compound; space group; case; method; remark; result
AgMnSe4Sn; No. 74; V_Se^0 (next to 1 Ag, 1 Mn and 2 Sn), vs. pure elements, 28 atoms/cell; HSE06; doubtful: it includes the strain energy of another functional's geometry; formation energy E_f 1.16 eV
ordered Ba0.5Sr0.125Ca0.375; No. 123; Sr_i^0, vs. pure elements, 32 atoms/cell; r²SCAN; -; formation energy E_f 1.13 eV
Ir2Co; C2/m; (100) surface, 9.3 Å film; r2SCAN+rVV10; -; "density of states within about 0.2 eV of the Fermi energy 0.999 states/eV per atom; spin polarization ratio near the Fermi energy -16.21 %; largest local magnetic moment (spin contribution) 2.150 Bohr magnetons"
BaVS3; Cmc21; (010) surface, 11.4 Å film; PBEsol; -; calculated band gap Eg 0.00 eV